Calculated properties

compound  case  method  remark  forward activation barrier from the adsorbed reactant [eV]
the reaction SiH3CH3* → CH3* + SiH3* on Si-terminated Mo3Si(110) precovered with 7.4 Br per nm²  1.35 nm² cell  RPBE//rev-vdW-DF2  the reactant is unbound in this method, so this means little; the top lies below the separated reactants or products  2.33